HCHO* dissociation to CH₂* + O* on Cl/Ir(111) with 7.8 Cl atoms/nm², 1.03 nm² cell / harmonic transition-state theory on RPBE//rev-vdW-DF2 (remark: the barrier may be too high, as the path starts above the reactants' lowest state; the search may have missed a lower arrangement of the layer; a lower path, on which other bonds change too, may exist) / log10(sr) at 300 °C, with sr the reactive sticking coefficient without blocking by the layer: -31.7
disilicon dinitride oxide (Si₂N₂O) in No. 36, Si-site Mn (Mn_Si), charge -2, spin 5/2, about C1 symmetry, nucleus: N with 2 Si at 1.64 Å and 1 Mn at 2.02 Å, 2.02 Å from the atom with the most spin / HSE / isotropic part of the nitrogen-14 hyperfine tensor: 1.34 MHz / axial part b of the ¹⁴N hyperfine interaction (A∥ = a_iso + 2b): 0.43 MHz / e²Qq/h (¹⁴N): 1.29 MHz / EFG asymmetry parameter η: 0.74 / atomic spin population (Voronoi partitioning): 0.070 electrons / PAW-sphere s spin population of the atom: 0.002 electrons